First-principles data

crystal	space group	case	theory	remark	result
RhPd$_4$Cu$_5$	#123	neutral Cu vacancy defect (site 2 of 3), 40 atoms per supercell, pure elements as reference	MACE-MPA-0 (machine-learned potential)	-	formation enthalpy 1.14 eV
Co$_2$PdNi$_4$(11-20) surface	#160	3.8 Å thick film	SevenNet-l3i5 (machine-learned potential)	-	E$_{surf}$ 2.09 J m-2
Pd3PtGe2	C2/c	Bi substituting for Ge, 1 in 8	HSE06 hybrid DFT	doubtful: it includes the strain energy of another functional's geometry	substitutional energy 1.35 eV
CoNi5	P-6m2	-	GGA-PBEsol	-	C13 135.4 GPa; C33 418.3 GPa; C44 69.67 GPa; highest spin moment of any atom 1.723 Bohr magnetons; VRH Poisson's ratio 0.318; v$_L$ (polycrystal) 6.204 km s⁻¹
Rb$_2$ReI$_6$(1 1 1) surface	#225	6.5 Å thick film	r²SCAN+SOC	not the ground state	ionization energy 5.65 eV
WMo$_3$S$_6$Se$_2$	#44	-	r²SCAN+rVV10	-	length of lattice vector a 3.206 angstrom; length of lattice vector b 25.29 angstrom; unit-cell parameter c 5.547 angstrom
Ta$_2$VMoC$_2$	#156	substitutional Zr impurity at the vanadium site, 1/4 substitution	BLYP	doubtful: the average over energy may be far from the value at the Fermi level itself, and can even change the other way	mean density of states in a window of roughly ±0.4 eV centred on E$_F$ 0.455 states/eV per atom
Nb5Mo4	P-3m1	(0001) surface, 8.3 Å film	HSE12	-	calculated electronic band gap 0.00 eV